DFT results

We ran r2SCAN meta-GGA on HfO2 (P42/nmc) and found that its ε(0) is 126.9. Experimentally, HfO2 (phase not stated) has a static permittivity of 25 (bulk value).
We ran DFT (PBEsol) on CuCrO2 (C2/m) (+1% biaxial strain in the (001) plane, other dimensions held) and found that its average electron effective mass is 0.87 m_0.
We ran GW (G₀W₀@PBE) on BaPbTi2O6 (Fm-3m, no. 225) and found that its calculated Eg is 3.26 eV.
We ran PET-MAD-S 1.6 (machine-learned potential) on ordered Cd0.5Hg0.5S (P3m1, no. 156) (under biaxial strain of +2.4% in the (10-10) plane) and found that its energy relative to the unstrained structure is 6.628 meV atom⁻¹ and its average in-plane stress (tensile positive) is 1.728 GPa.
When FeNiCl4 (C2/m, no. 12) is calculated with rev-vdW-DF2, the largest local magnetic moment (spin contribution) is 3.543 μ_B.
We ran PET-OMAD-S (machine-learned potential) on La3Ge2N3O4 (Immm) and found that its bulk modulus B is 212 GPa.
We ran TPSS on LiLaZn4Ge4 (P4mm, no. 99) (under uniaxial strain of +3% in the [110] direction) and found that its mean density of states in a window of roughly ±0.2 eV centred on EF is 0.192 states/eV per atom.
We ran PBE+U on Sr5Cr2V3O14 (P1, no. 1) and found that its volume is 13.9 Å³ per atom.
When MgCdSTe (R3m, no. 160) (under biaxial strain of -0.5% in the (11-20) plane) is calculated with CHGNet 0.3.0 (machine-learned potential), the volume is 29.1 Å³ per atom.
We ran MACE-MPA-0 (machine-learned potential) on LaMnSi (P4/nmm, no. 129) and found that its volume is 21.0 Å³ per atom.
When ordered Ga0.5Al0.5N (P3m1, no. 156) (under biaxial strain of -3% in the (0001) plane) is calculated with DFT (PBE), the volume is 10.7 Å³ per atom.
When In3AlO6 (R3) (+1.5% biaxial strain in the (11-20) plane) is calculated with DFT (PBEsol), the volume is 11.8 Å³ per atom.